Simulation summary

F on O's site next to P on Si's site in α-quartz SiO2 (P3221) (charge -1, spin 1/2, about C1 symmetry, nucleus: O with 2 Si at 1.60 to 1.67 Å, 3.69 Å from the atom with the most spin) was studied in PBEsol on HSE06 geometries (remark: this charge is never the stable one), where its isotropic ¹⁷O HFCC equals -24.6 MHz, its axial component of the ¹⁷O hyperfine tensor, (A∥ − A_iso)/2 equals -5.01 MHz, its eQV_zz/h at the ¹⁷O nucleus equals -4.59 MHz and its integrated spin magnetization in the atom's Voronoi volume equals 0.037 electrons.

Within LAK ΔSCF on r2SCAN geometries, a Ga atom (with a share of the trapped electrons; neighbours O at 1.85, 2.04 and 2.09 Å; nearest metal Zn at 2.61 Å; 1.56 Å from the defect) at an O vacancy holding one H (charge -1; as H on metal; the missing O was bonded to 2 Ga and 1 Zn; nearest metals Ga at 1.6 Å, Zn at 1.7 Å, Ga at 2.1 Å, Ga at 3.1 Å and Zn at 3.5 Å) in a-InGaZnO4 (cooling rate 3 K/ps) (remark: not checked against measurements; a learned potential made the glass; it may ionize in a larger cell; metals trap two of the electrons, and in HSE06 such forms are almost never as stable as charge +1; without the cell's charged background, about 0.2 eV higher per unit of positive charge) is found to have a XPS chemical shift ΔE_b of the Ga 2p level relative to its mean in the defect-free film of -0.57 eV.

Within r²SCAN, diffusion of the As interstitial or interstitialcy along the Σ5 (001) twist grain boundary in diamond-cubic Si (charge 0) (remark: not checked against measurements) is found to have an energy change on moving the defect from bulk silicon to its segregation site (negative if trapped) of -2.07 eV.